Computed values

## L12 CrPd3 [Pm-3m]
WC results
average DOS within approximately ±0.4 eV of the Fermi level: 1.196 states/eV per atom
maximum local spin moment: 2.977 μB

## NiMn [No. 59]
r2SCAN+rVV10 results
average DOS within approximately ±0.4 eV of the Fermi level: 1.389 states/eV per atom

## Ta2PdRu5Si4 [No. 139]
PBEsol results
average DOS within approximately ±0.4 eV of the Fermi level: 0.455 states/eV per atom
modulus of rigidity (Hill average): 93.42 GPa
E_Hill: 250.0 GPa
highest Γ-point phonon frequency of the simulation cell: 398.6 cm^-1
Voigt-Reuss-Hill Poisson ratio ν_VRH: 0.338
longitudinal sound speed in the polycrystalline material: 5.869 km s⁻¹

## magnetite (ferrosoferric oxide) [No. 227]
AM05 results
average DOS within approximately ±0.4 eV of the Fermi level: 1.087 states/eV per atom
spin polarization near the Fermi level: -25.39 %

## NiPb4 [No. 69]
HSE06 results
average DOS within approximately ±0.4 eV of the Fermi level: 0.484 states/eV per atom

## PtZn5 [No. 10]
r2SCAN+SOC results
average DOS within approximately ±0.4 eV of the Fermi level: 0.243 states/eV per atom

## Zr2CuPdAl2 [C2/m]
PBEsol results
average DOS within approximately ±0.4 eV of the Fermi level: 0.918 states/eV per atom
spin polarization near the Fermi level: 2.86 %
highest Γ-point phonon frequency of the simulation cell: 433.3 cm^-1
maximum local spin moment: 0.319 μB

## Ba2SrLa3Ca6 [No. 107], +3% biaxial strain in the (110) plane
r2SCAN+SOC results
average DOS within approximately ±0.4 eV of the Fermi level: 1.445 states/eV per atom
strain energy: 5.497 meV per atom
⟨σ∥⟩ (tension positive): 0.654 GPa